DFT results

When an O atom (bonded to 2 Ga and 2 Zn; 2.86 Å from the defect) at interstitial H (charge -1; as H on metal; nearest metals Ga at 1.6 Å, Ga at 2.6 Å, In at 2.7 Å, Zn at 2.9 Å and Ga at 3.0 Å) in a-InGaZnO4 is calculated with LAK on r2SCAN geometries (remark: such values missed their lab check; a learned potential made the glass; usually not the lowest form at this charge), the ¹⁷O QCC (C_Q) is -3.76 MHz.